We ran MACE-MPA-0 (machine-learned potential) on neutral antisite tantalum on the nickel sublattice (TaNi) in TaNi3 (P63/mmc, no. 194) (24-atom simulation cell, Ni-rich chemical potentials) and found that its E_f is 3.2 eV.
When neutral antisite scandium on the copper sublattice (ScCu) in Sc2PdCu (P4/mmm, no. 123) (32-site supercell, all Δμ = 0 relative to the elemental phases) is calculated with BEEF-vdW (remark: doubtful: it includes the strain energy of another functional's geometry), the E_f is 1.7 eV.
When a neutral vacancy on the phosphorus sublattice (VP) (site 3 of 8) in In3Al5P8 (R3m, no. 160) (48-site supercell, all Δμ = 0 relative to the elemental phases) is calculated with LDA (remark: doubtful: it includes the strain energy of another functional's geometry), the E_f is 2.7 eV.
When a neutral vacancy on the zinc sublattice (VZn) (site 1 of 2) in Cd3Zn2SSe4 (Cm, no. 8) (30-site supercell, all Δμ = 0 relative to the elemental phases) is calculated with r²SCAN+D3(BJ)-ATM, the E_f is 3.8 eV.
When a neutral vacancy on the sulfur sublattice (VS) (site 1 of 5) in Pb5ZnS5Te (P1, no. 1) (24-site supercell, all Δμ = 0 relative to the elemental phases) is calculated with MS0 (remark: doubtful: it includes the strain energy of another functional's geometry), the E_f is 1.9 eV.
When a neutral Pb-on-P antisite in PbGeP2O8 (C2/c) (48-atom cell, from the pure elements) is calculated with r²SCAN, the E_f is 9.4 eV.
When a neutral Al vacancy (site 2 of 5) in Ni2CuAl5 (R3m) (32-atom cell, from the pure elements) is calculated with r²SCAN, the E_f is 0.9 eV.
We ran TPSS on neutral antisite aluminum on the iridium sublattice (AlIr) (11-fold site) in Ir3Al4 (R-3m, no. 166) (28-atom simulation cell, Al-rich chemical potentials) (remark: doubtful: it includes the strain energy of another functional's geometry) and found that its E_f is -0.8 eV.